TaV<sub>2</sub>Ru(110) surface (F-43m, cubic), 6.5 Å thick layer by r2SCAN+SOC (remark: doubtful: it includes the strain energy of another functional's geometry) -> surface energy per unit area 3.0 J/m²
VW3Ir4 (Imm2) by HSE -> calculated energy gap 0.0 eV
Ba<sub>2</sub>ZnNAs(010) surface (P2<sub>1</sub>/m, monoclinic), 6.2 Å thick layer by r²SCAN -> electron affinity χ 2.5 eV
Ir<sub>4</sub>CuAuZn<sub>6</sub> (C2/m, monoclinic) by r²SCAN -> volume 14 Å³ per atom
14H-PbI<sub>2</sub>, atomically thin sheet, 4-layer slab by r2SCAN+rVV10 (remark: doubtful) -> separation of the outermost nuclei along the surface normal 24.82 angstrom, average interlayer distance d 7.020 angstrom
LiMgPdSn(110) surface (F-43m, cubic), 9.1 Å thick layer by PET-MAD-S 1.6 (machine-learned potential) -> surface energy per unit area 0.9 J/m²
Rb<sub>2</sub>Pt<sub>3</sub>S<sub>4</sub>(110) surface (Fmmm, orthorhombic), 5.5 Å thick layer by HSE -> calculated energy gap 1.1 eV
FePS (P2<sub>1</sub>/c, monoclinic), Si dopant on a P site, Si doping level: 12.5% by r2SCAN+rVV10 -> net magnetic moment of the simulation cell (spin only) 1 Bohr magnetons, maximum spin magnetic moment on a single atom 1.071 Bohr magnetons
In<sub>3</sub>Se<sub>2</sub>S<sub>2</sub> (R3m, rhombohedral), neutral vacant S site (site 1 of 2), simulation box of 28 atoms by r²SCAN -> mean radial displacement of the defect's first coordination shell (positive outward) -0.152 angstrom, largest host-atom relaxation distance 0.853 angstrom
In3Ga3Al2P8 (P-4), neutral Al vacancy (site 2 of 2), 32-atom cell, from the pure elements by HSE (remark: doubtful: it includes the strain energy of another functional's geometry) -> E<sub>f</sub> 5.9 eV
Ba<sub>2</sub>Cu<sub>6</sub>P<sub>3</sub> (P-62m, hexagonal), Sr dopant on a Ba site, 1-in-6 replacement by r2SCAN+SOC -> substitution energy E<sub>sub</sub> 0.2 eV
Nb<sub>3</sub>Te (Pm-3n, cubic) by r2SCAN+SOC -> N(E) within ~0.4 eV of E<sub>F</sub> 0.512 states/eV per atom
rocksalt SnTe (Fm-3m, cubic), Na dopant on a Sn site, 1-in-16 replacement by r2SCAN+rVV10 (remark: doubtful) -> substitution energy E<sub>sub</sub> -1.3 eV
VO<sub>2</sub> (Pbca, orthorhombic) by r²SCAN -> magnetization M 0.3 μB/atom
SnHg<sub>3</sub>S<sub>4</sub> (I-42m, tetragonal) by GGA-PBEsol -> directional harmonic mean hole mass ⟨1/m<sub>h</sub>*⟩⁻¹ 0.874 m_0
SnSSe (P63mc), sheet, 2 layers by rev-vdW-DF2 -> directional harmonic mean hole mass ⟨1/m<sub>h</sub>*⟩⁻¹ 0.383 m_0
B4 MgSe, Cr dopant on a Mg site, 1-in-24 replacement by HSE -> a 4.237 angstrom, unit-cell edge length c 6.779 angstrom, average bond length at the dopant site (4 nearest neighbors) 2.566 angstrom, change in average atomic volume -0.112 %
MoPt<sub>5</sub>(10-10) surface (P-62m, hexagonal), 8.3 Å thick layer by GGA-PBEsol -> work function 5.4 eV
ZrCoCu2 (I4/mmm), (100) surface, 5.4 Å film by DFT-LDA -> calculated energy gap 0.0 eV
Ca<sub>2</sub>Ag<sub>2</sub>Te<sub>2</sub>ICl (C2/m, monoclinic) by HSE06+D3(BJ) -> calculated energy gap 2.6 eV
TiNiSb (F-43m), (110) surface, 6.2 Å film by r²SCAN -> N(E) within ~0.2 eV of E<sub>F</sub> 0.679 states/eV per atom
TaVGe (P-62m, hexagonal), Ti dopant on a vanadium site, 1-in-9 replacement by r²SCAN -> N(E) within ~0.4 eV of E<sub>F</sub> 0.400 states/eV per atom, spin polarization ratio near the Fermi energy 8.65 %, net magnetic moment of the simulation cell (spin only) 11.19 Bohr magnetons, maximum spin magnetic moment on a single atom 1.395 Bohr magnetons
stannite Cu<sub>2</sub>HgSnSe<sub>4</sub> (I-42m, tetragonal), Hf dopant on a Cu site, 1-in-8 replacement by GGA-PBEsol -> substitution energy E<sub>sub</sub> -0.3 eV
Au16Al7Ge (Fmmm), close pair by r²SCAN -> N(E) within ~0.4 eV of E<sub>F</sub> 0.237 states/eV per atom